First-principles data

According to HSE06, extra H atom at an interstitial site near the amorphous HfO2/amorphous SiO2 interface (0.8 Å into the amorphous SiO2 from interface 1, bonded to 1 O at charge +1, bonded to 1 Hf at charge -1) (remark: one site in one model; includes a wider rearrangement of the stack; not converged with the cell's size; this method missed its lab check) has an ε(+1/-1) − E_VBM, a-HfO2 of 3.68 eV, a (+1/-1) charge transition level below the CBM of amorphous HfO2 of 1.87 eV, an ε(+1/-1) − E_VBM, a-SiO2 of 4.51 eV and a (+1/-1) charge transition level below the CBM of amorphous SiO2 of 2.97 eV.
According to ωB97M(2)//PBE0-D3(BJ), the gas-phase reaction HMe-amd → CH3NC(CH3)NCH2 + H2 (HMe-amd: N,N'-dimethylacetamidine) (remark: the same calculation in ωB97M-V missed its lab check on main-group barriers) has a single-step activation enthalpy at 298 K of 318.5 kJ/mol.